DFT results

PBEsol predicts that Pd3AuSn6 in R-3m, rhombohedral has an energy of formation of -0.41 eV per atom.
PBEsol gives Rb2Li2HfTe4 in C2/m, monoclinic (remark: doubtful) a hole mass (harmonic mean over directions) of 0.304 m_e.